transition-state theory on optB88-vdW//r2SCAN+rVV10 (no better than guessing on published processes) predicts that the initial uptake of tricarbonyl(trimethylenemethane)ruthenium after the inhibitor CF3COOH (100 Pa; a full layer wherever it stays) on bare TiN(100) vs. a-SiO2, σ(OH) = 4.1 nm⁻² (at 10 Pa precursor) (remark: r2SCAN+rVV10 missed its lab check on sticking probabilities; first steps on ideal surfaces, not a film's selectivity; one patch of a glass that a learned potential made; the reference surface relaxed to a lower form; the slab has a lower form; this approach missed its lab check on selectivity; uptake on TiN(100) may be too low) has a decades of uptake selectivity, TiN(100) over SiO2, at 150 °C of -66.0.